Simulation summary

ordered Mg0.25Cd0.25Zn0.5Se0.5S0.5 [Cm] by SOGGA (remark: doubtful: it includes the strain energy of another functional's geometry) → E_mix (ref. MgCdZn2S4 and MgCdZn2Se4, both R3m) 5.151 meV atom⁻¹